Calculated properties

PrSm2TaO7 (Cmcm, orthorhombic) by PBE0 (remark: 4f moments left out) → net moment 0.0 μB/atom
Ca4PBr5 (P2_1/m, monoclinic) by r2SCAN+rVV10 → net moment 0.0 μB/atom
Sc4Ta2C5 (P-3m1, trigonal) by DFT (r2SCAN) (remark: the magnetic order is undecided) → net moment 0.0 μB/atom
BaSrTiO4 (Pnma, orthorhombic) by DFT (r2SCAN) → net moment 0.0 μB/atom